Computed values

Task: estimate the LDA result for the (11-20) facet of AlB2-type MoB2 (6.0 Å film) (remark: doubtful: it includes the strain energy of another functional's geometry).
Answer: surface energy σ 2.81 J m-2

Q: What does r²SCAN give for the (0 0 1) facet of NiHfAs2 in Pnma, No. 62 (6.5 Å film)?
A: The surface energy σ is 1.20 J m-2.

Q: What does r2SCAN+SOC give for the (100) surface of Tl2ZnF4 in I4/mmm (8.2 Å film)?
A: The surface energy σ is 0.28 J m-2.

Task: estimate the LDA result for the (1 1 0) facet of MgIrRhAl in F-43m, No. 216 (6.4 Å film) (remark: doubtful: it includes the strain energy of another functional's geometry).
Answer: surface energy σ 2.31 J m-2

Task: estimate the GGA-PBEsol result for the (10-10) facet of Sc4PtNi2Au in R-3m, No. 166 (5.3 Å film).
Answer: surface energy σ 1.51 J m-2

Q: What does r²SCAN give for the (1 1 0) facet of HfZrRuCo in F-43m, No. 216 (6.7 Å film)?
A: The surface energy σ is 2.18 J m-2.

Q: What does r2SCAN+SOC give for the (0 1 0) facet of NbPtGe in Pnma, No. 62 (9.8 Å film)?
A: The surface energy σ is 2.00 J m-2.

Task: estimate the GGA-PBEsol result for the (1 0 0) facet of CaTiN2 in Pmmn, No. 59 (7.2 Å film).
Answer: surface energy σ 1.28 J m-2

Q: What does r²SCAN give for the (0001) facet of Fe2Ga3 in P-3m1, No. 164 (9.8 Å film)?
A: The surface energy σ is 1.78 J m-2.

Task: estimate the GGA-PBEsol result for the (10-10) facet of Ba2Au6Ge3 in P-62m, No. 189 (6.8 Å film).
Answer: surface energy σ 0.75 J m-2

Q: What does HSE give for the (001) surface of BaSrGe3 in Cmcm (10.5 Å film) (remark: doubtful: it includes the strain energy of another functional's geometry)?
A: The surface energy σ is 0.49 J m-2.

Task: estimate the GGA-PBEsol result for the (1 0 0) facet of ordered CdSn0.5Ge0.5As2 in I-42m, No. 121 (11.8 Å film).
Answer: surface energy σ 0.64 J m-2

Task: estimate the PET-OMat-S (machine-learned potential) result for the (010) surface of La2NiAgZn in P21/m (6.7 Å film).
Answer: surface energy σ 0.85 J m-2

Task: estimate the r2SCAN+SOC result for the (110) surface of Ti2MoCu in P4/mmm (6.7 Å film) (remark: doubtful: it includes the strain energy of another functional's geometry).
Answer: surface energy σ 2.19 J m-2

Task: estimate the MEAM (force field) result for the (11-20) facet of Mn3Fe4 in R3m, No. 160 (6.1 Å film) (remark: not the ground state).
Answer: surface energy σ 1.97 J m-2

Task: estimate the r2SCAN+SOC result for the (0 0 1) facet of ScGe in I41/amd, No. 141 (10.0 Å film) (remark: doubtful: it includes the strain energy of another functional's geometry).
Answer: surface energy σ 1.07 J m-2

Task: estimate the r²SCAN result for the (1 1 0) facet of Ga4SiO8 in C2/m, No. 12 (8.5 Å film).
Answer: surface energy σ 1.34 J m-2

Q: What does HSE give for the (1 1 0) facet of HfAu5Zn4 in P4/mmm, No. 123 (8.8 Å film) (remark: doubtful: it includes the strain energy of another functional's geometry)?
A: The surface energy σ is 1.03 J m-2.

Q: What does PET-OMat-S (machine-learned potential) give for the (10-10) surface of CaIr2RhAl4 in R-3m (4.9 Å film)?
A: The surface energy σ is 1.46 J m-2.

Q: What does r²SCAN give for the (0 1 0) facet of Na5InO4 in Pmmn, No. 59 (11.4 Å film)?
A: The surface energy σ is 0.80 J m-2.

Task: estimate the LDA result for the (100) surface of In4GaAs5 in I-4 (14.2 Å film) (remark: doubtful: it includes the strain energy of another functional's geometry).
Answer: surface energy σ 0.91 J m-2

Q: What does r2SCAN+SOC give for the (1 0 0) facet of Mg2LaPt2 in I4/mmm, No. 139 (10.2 Å film) (remark: doubtful: it includes the strain energy of another functional's geometry)?
A: The surface energy σ is 1.14 J m-2.

Q: What does PET-OMat-S (machine-learned potential) give for the (1 0 0) facet of Ta6Ru5Rh in C2/m, No. 12 (18.7 Å film)?
A: The surface energy σ is 2.75 J m-2.

Q: What does r²SCAN give for the (1 0 0) facet of AlSnS2 in I4/mcm, No. 140 (15.6 Å film)?
A: The surface energy σ is 0.06 J m-2.